Simulation summary

Q: What does PET-OMat-S+D3(BJ) (machine-learned potential) give for NaGe3P3 in Pmc21 (-2% biaxial strain in the (001) plane)?
A: The strain energy per atom is 4.663 meV/atom and the mean biaxial stress (tension positive) is -1.789 GPa.

Q: What does PET-OMAD-S (machine-learned potential) give for GeSi3 in P-4m2 (+3.6% biaxial strain in the (100) plane, other dimensions held)?
A: The strain energy per atom is 31.04 meV/atom and the mean biaxial stress (tension positive) is 6.239 GPa.

Task: estimate the MACE-MPA-0+D3(BJ) (machine-learned potential) result for monoclinic ordered Sn0.5Ge2Si0.5N4 in Pm, monoclinic (under uniaxial strain of -1.6% in the [100] direction).
Answer: strain energy per atom 1.277 meV/atom and σ (uniaxial, tension positive) -2.015 GPa

Task: estimate the PBE result for α-quartz SiO2 (+2% (0001) biaxial strain, out-of-plane dimension fixed).
Answer: strain energy per atom 1.988 meV/atom and mean biaxial stress (tension positive) 1.456 GPa

Q: What does CHGNet 0.3.0+D3(BJ) (machine-learned potential) give for ZrHfSiO6 in P2 (+4.5% uniaxial strain along [010], other dimensions held)?
A: The strain energy per atom is 12.57 meV/atom and the σ (uniaxial, tension positive) is 4.405 GPa.

Q: What does PET-OMat-S (machine-learned potential) give for AlScO3 perovskite in Pnma, orthorhombic ((010) in-plane biaxial strain of -1.5%)?
A: The strain energy per atom is 5.508 meV/atom and the mean biaxial stress (tension positive) is -6.231 GPa.

Task: estimate the PBEsol result for monoclinic Te2GeO6 in P2_1/c, monoclinic (+3% strain along [001], no Poisson relaxation).
Answer: strain energy per atom 1.929 meV/atom and σ (uniaxial, tension positive) 1.765 GPa

Q: What does PET-OMat-S (machine-learned potential) give for B1 YN (+1.6% (001) biaxial strain, out-of-plane dimension fixed)?
A: The strain energy per atom is 8.595 meV/atom and the mean biaxial stress (tension positive) is 5.606 GPa.

Task: estimate the LDA result for monoclinic AlGa2In3P6 in Cm, monoclinic (+2.25% (001) biaxial strain, out-of-plane dimension fixed) (remark: doubtful).
Answer: strain energy per atom 11.75 meV/atom

Q: What does MACE-MPA-0 (machine-learned potential) give for trigonal NiPdGe in P3m1, trigonal ((0001) in-plane biaxial strain of -1.6%)?
A: The strain energy per atom is 3.581 meV/atom and the mean biaxial stress (tension positive) is -2.529 GPa.

Task: estimate the PBEsol result for monoclinic CoGe (-2.4% (001) biaxial strain, out-of-plane dimension fixed) (remark: doubtful).
Answer: strain energy per atom 20.34 meV/atom

Q: What does r2SCAN give for rhombohedral GaP in R-3m, rhombohedral ((0001) in-plane biaxial strain of +1.2%)?
A: The strain energy per atom is 3.091 meV/atom and the mean biaxial stress (tension positive) is 2.169 GPa.

Task: estimate the PET-OMat-S (machine-learned potential) result for AlB3N4 in P-4m2 (-1.5% biaxial strain in the (110) plane).
Answer: strain energy per atom 6.725 meV/atom and mean biaxial stress (tension positive) -10.41 GPa

Q: What does LDA give for Ba2TiSi2O8 in P4bm (-2.25% biaxial strain in the (100) plane)?
A: The strain energy per atom is 6.729 meV/atom and the mean biaxial stress (tension positive) is -3.353 GPa.

Q: What does PET-OMat-S (machine-learned potential) give for delta-WN in P-6m2, hexagonal (under uniaxial strain of +0.5% in the [1-100] direction)?
A: The strain energy per atom is 0.447 meV/atom and the σ (uniaxial, tension positive) is 2.599 GPa.

Task: estimate the Tersoff (force field) result for hexagonal-diamond Ge in P63/mmc (+1.2% biaxial strain in the (0001) plane).
Answer: strain energy per atom 3.665 meV/atom and mean biaxial stress (tension positive) 2.116 GPa

Q: What does rigid-ion Morse (force field) give for rhombohedral ordered Mg0.5Zn0.5O in R-3m, rhombohedral ((0001) in-plane biaxial strain of -0.5%)?
A: The strain energy per atom is 0.518 meV/atom and the mean biaxial stress (tension positive) is -1.845 GPa.

Q: What does PET-OMAD-S (machine-learned potential) give for NbWO4 in P21/c (+3% shear strain between [010] and [001])?
A: The strain energy per atom is 0.946 meV/atom and the shear stress component is 0.973 GPa.

Q: What does SevenNet-0 (machine-learned potential) give for a freestanding sheet of VTiO4 (biaxial strain ε∥ = +1.6%)?
A: The strain energy per atom is 5.945 meV/atom and the mean in-plane stress (σxx + σyy)/2 (negative in compression) is 2.243 N/m.

Q: What does MACE-MPA-0 (machine-learned potential) give for trigonal AlGa2PAs2 in P3m1, trigonal ((11-20) in-plane biaxial strain of +0.75%)?
A: The strain energy per atom is 1.170 meV/atom and the mean biaxial stress (tension positive) is 1.099 GPa.

Q: What does MACE-MPA-0 (machine-learned potential) give for rhombohedral BiTiSc2O6 in R3, rhombohedral ((11-20) in-plane biaxial strain of +1.6%)?
A: The strain energy per atom is 3.657 meV/atom and the mean biaxial stress (tension positive) is 2.846 GPa.

Task: estimate the r2SCAN result for rhombohedral ordered HgS0.2Se0.8 in R3m, rhombohedral (under uniaxial strain of -1% in the [0001] direction).
Answer: strain energy per atom 0.537 meV/atom and σ (uniaxial, tension positive) -0.571 GPa

Task: estimate the PET-MAD-S 1.6 (machine-learned potential) result for rhombohedral WTiCP in R3m, rhombohedral (+3.6% (10-10) biaxial strain, out-of-plane dimension fixed).
Answer: strain energy per atom 46.39 meV/atom and mean biaxial stress (tension positive) 14.80 GPa

Task: estimate the r2SCAN result for hexagonal PbMgLi2 in P6_3/mmc, hexagonal ((10-10) in-plane biaxial strain of +1.2%).
Answer: strain energy per atom 1.254 meV/atom and mean biaxial stress (tension positive) 0.716 GPa